triclinic C7H20ClO2PSi2 [#2]
functional: r2SCAN+rVV10
mean Bader atomic volume of hydrogen: 6.8 Å³
mean Bader atomic volume of silicon: 4.5 Å³
mean Bader atomic volume of carbon: 14.4 Å³
mean Bader atomic volume of phosphorus: 4.3 Å³
mean Bader atomic volume of oxygen: 17.1 Å³
mean Bader atomic volume of chlorine: 31.1 Å³

orthorhombic Ca7RhN6 [#72]
functional: r2SCAN meta-GGA
mean Bader atomic volume of calcium: 13.4 Å³
mean Bader atomic volume of rhodium: 18.1 Å³
mean Bader atomic volume of nitrogen: 18.7 Å³

trigonal BaGaIrO6 [#149]
functional: r2SCAN meta-GGA
mean Bader atomic volume of barium: 25.7 Å³
mean Bader atomic volume of gallium: 7.1 Å³
mean Bader atomic volume of iridium: 10.4 Å³
mean Bader atomic volume of oxygen: 14.9 Å³

CsCl-type caesium fluoride [#221]
functional: r2SCAN meta-GGA
mean Bader atomic volume of cesium: 30.5 Å³
mean Bader atomic volume of fluorine: 17.5 Å³

tetragonal V2WSi2 [#127]
functional: r2SCAN meta-GGA
mean Bader atomic volume of vanadium: 9.9 Å³
mean Bader atomic volume of tungsten: 17.6 Å³
mean Bader atomic volume of silicon: 14.7 Å³

orthorhombic HfZr2Co [#63]
functional: r2SCAN meta-GGA
mean Bader atomic volume of hafnium: 20.0 Å³
mean Bader atomic volume of zirconium: 19.0 Å³
mean Bader atomic volume of cobalt: 20.6 Å³

NbRuPt2 [P4/mmm]
functional: r2SCAN meta-GGA
mean Bader atomic volume of niobium: 11.7 Å³
mean Bader atomic volume of ruthenium: 14.8 Å³
mean Bader atomic volume of platinum: 17.0 Å³

rhombohedral CsTa4S8 [#166]
functional: r2SCAN+rVV10
mean Bader atomic volume of cesium: 38.3 Å³
mean Bader atomic volume of tantalum: 12.3 Å³
mean Bader atomic volume of sulfur: 26.3 Å³

trigonal LuGaTeO6 [#149]
functional: r2SCAN meta-GGA
mean Bader atomic volume of lutetium: 12.2 Å³
mean Bader atomic volume of gallium: 6.9 Å³
mean Bader atomic volume of tellurium: 8.3 Å³
mean Bader atomic volume of oxygen: 13.3 Å³

orthorhombic VCrNiPt [#47]
functional: r2SCAN meta-GGA
mean Bader atomic volume of vanadium: 9.9 Å³
mean Bader atomic volume of chromium: 10.6 Å³
mean Bader atomic volume of nickel: 12.3 Å³
mean Bader atomic volume of platinum: 19.4 Å³

triclinic PdAg4Au7 [#2]
functional: r2SCAN meta-GGA
mean Bader atomic volume of palladium: 15.9 Å³
mean Bader atomic volume of silver: 15.5 Å³
mean Bader atomic volume of gold: 18.3 Å³

NiGeAs4 [P21/c]
functional: r2SCAN meta-GGA
mean Bader atomic volume of nickel: 11.9 Å³
mean Bader atomic volume of germanium: 15.7 Å³
mean Bader atomic volume of arsenic: 20.1 Å³

MgPd7As2Te2 [I4/mmm]
functional: r2SCAN meta-GGA
mean Bader atomic volume of magnesium: 5.5 Å³
mean Bader atomic volume of palladium: 18.7 Å³
mean Bader atomic volume of arsenic: 19.4 Å³
mean Bader atomic volume of tellurium: 26.8 Å³

monoclinic In10SnS14 [#6]
functional: r2SCAN meta-GGA
mean Bader atomic volume of indium: 17.6 Å³
mean Bader atomic volume of tin: 24.9 Å³
mean Bader atomic volume of sulfur: 27.9 Å³

Y2RhZn6 [P-3m1]
functional: r2SCAN meta-GGA
mean Bader atomic volume of yttrium: 15.9 Å³
mean Bader atomic volume of rhodium: 22.7 Å³
mean Bader atomic volume of zinc: 17.0 Å³

orthorhombic CsSr2BiO5 [#71]
functional: r2SCAN meta-GGA
mean Bader atomic volume of cesium: 32.3 Å³
mean Bader atomic volume of strontium: 17.4 Å³
mean Bader atomic volume of bismuth: 12.4 Å³
mean Bader atomic volume of oxygen: 15.9 Å³